According to HSE06, oxygen vacancy with incorporated fluorine near the interface between amorphous Al2O3 and the amorphous SiO2 beneath it (in the amorphous SiO2, 0.5 Å away from interface 1) (remark: one site in one model; includes a wider rearrangement of the stack; not checked against measurements) has a binding energy (positive if bound) relative to interstitial F 4.7 Å into the amorphous SiO2 (Fermi level at mid-gap of amorphous Al2O3) of 3.72 eV and a binding energy (positive if bound) relative to interstitial F 4.7 Å into the amorphous SiO2 (Fermi level at the CBM of amorphous Al2O3) of 0.70 eV.